DFT results

## BaInPdCd (space group R3m)
DFT (r2SCAN) results
DOS within ~0.2 eV of EF: 0.617 states/eV per atom
mean Fermi speed: 4.516 10⁵ m/s

## MnBi2 (space group Pnnm), on the lattice of MnSb2
DFT (PBEsol) results
DOS within ~0.2 eV of EF: 0.519 states/eV per atom
spin polarization near the Fermi level: -40.29 %
maximum spin magnetic moment on a single atom: 1.128 Bohr magnetons

## TiPt5 (space group Cmmm)
AM05 results
DOS within ~0.2 eV of EF: 0.823 states/eV per atom

## Ag2SiSn (space group P4/mmm)
HISS results
DOS within ~0.2 eV of EF: 0.296 states/eV per atom

## Ti2CuSn (space group P4/mmm)
DFT (PBEsol) results
DOS within ~0.2 eV of EF: 1.025 states/eV per atom
mean Fermi speed: 2.919 10⁵ m/s
Voigt–Reuss–Hill shear modulus: 54.91 GPa
Young's modulus (Voigt–Reuss–Hill average): 144.4 GPa
elastic stiffness constant C11: 168.9 GPa
elastic stiffness constant C12: 102.3 GPa

## B2 TiAl
GW (G₀W₀@PBEsol) results
DOS within ~0.2 eV of EF: 1.177 states/eV per atom
mean Fermi speed: 2.678 10⁵ m/s

## Sc3As2S (space group P-3m1), +1.2% (0001) biaxial strain
DFT (PBEsol) results
DOS within ~0.2 eV of EF: 0.305 states/eV per atom
total energy per atom referenced to zero strain: 2.866 meV per atom
mean in-plane normal stress in the tension-positive convention: 1.979 GPa

## LaCuSn (space group P63mc), on the lattice of LaAuSn
hybrid DFT (HSE06) results
DOS within ~0.2 eV of EF: 0.123 states/eV per atom

## hcp Al (space group P63/mmc)
DFT (PBEsol) results
DOS within ~0.2 eV of EF: 0.411 states/eV per atom
mean Fermi speed: 15.07 10⁵ m/s

## CaPdAg4 (space group F-43m), -0.5% biaxial strain in the (111) plane
DFT (PBEsol) results
DOS within ~0.2 eV of EF: 0.259 states/eV per atom
total energy per atom referenced to zero strain: 0.469 meV per atom
mean in-plane normal stress in the tension-positive convention: -0.824 GPa

## CaPtN (space group P42/mmc), +1.5% (110) biaxial strain
r2SCAN+SOC results
DOS within ~0.2 eV of EF: 0.289 states/eV per atom
total energy per atom referenced to zero strain: 2.663 meV per atom
mean in-plane normal stress in the tension-positive convention: 1.659 GPa

## ZrIn6 (space group Fm-3m)
DFT (LDA) results
DOS within ~0.2 eV of EF: 0.495 states/eV per atom

## LaRh3Al2 (space group P6/mmm)
DFT (LDA) results
DOS within ~0.2 eV of EF: 0.525 states/eV per atom

## Cs2NaCdF6 (space group Fm-3m), +2.4% biaxial strain in the (001) plane
WC results
DOS within ~0.2 eV of EF: 0.862 states/eV per atom

## SbGa3P4 (space group P3m1)
revTPSS results
DOS within ~0.2 eV of EF: 0.308 states/eV per atom

## ZrIrCoAl (space group F-43m), +2.4% (001) biaxial strain
BEEF-vdW results
DOS within ~0.2 eV of EF: 0.324 states/eV per atom
mean Fermi speed: 3.907 10⁵ m/s
spin polarization near the Fermi level: 93.28 %
maximum spin magnetic moment on a single atom: 1.052 Bohr magnetons
total energy per atom referenced to zero strain: 12.81 meV per atom
mean in-plane normal stress in the tension-positive convention: 5.573 GPa

## Nb2GaC MAX phase, +2.4% biaxial strain in (11-20), no Poisson relaxation
DFT (PBEsol) results
DOS within ~0.2 eV of EF: 0.453 states/eV per atom
total energy per atom referenced to zero strain: 21.53 meV per atom
mean in-plane normal stress in the tension-positive convention: 9.529 GPa

## Lu6AlGaN2 (space group Fm-3m)
DFT (PBEsol) results
DOS within ~0.2 eV of EF: 0.358 states/eV per atom
Voigt–Reuss–Hill shear modulus: 80.65 GPa
Young's modulus (Voigt–Reuss–Hill average): 193.3 GPa
elastic stiffness constant C11: 233.1 GPa
elastic stiffness constant C12: 43.61 GPa
elastic stiffness constant C44: 72.41 GPa

## Sc2Cu3In2 (space group R-3m)
r2SCAN+SOC results
DOS within ~0.2 eV of EF: 0.612 states/eV per atom

## WMoSn (space group I4/mmm), +1% (001) biaxial strain
optB88-vdW results
DOS within ~0.2 eV of EF: 0.362 states/eV per atom

## FeB-type ZrSi
DFT (LDA) results
DOS within ~0.2 eV of EF: 0.254 states/eV per atom
energy relative to the Cmcm phase: 0.91 meV per atom

## NbZn2Ag (space group P4/mmm)
WC results
DOS within ~0.2 eV of EF: 0.386 states/eV per atom
mean Fermi speed: 6.077 10⁵ m/s

## CrNi2Ag (space group P4/mmm), 10 GPa
N12 results
DOS within ~0.2 eV of EF: 0.876 states/eV per atom
mean Fermi speed: 3.355 10⁵ m/s

## Ga2Sb (space group P63/mmc), +2.4% uniaxial strain along [0001]
hybrid DFT (HSE06) results
DOS within ~0.2 eV of EF: 0.310 states/eV per atom
uniaxial stress σ (positive in tension): 2.302 GPa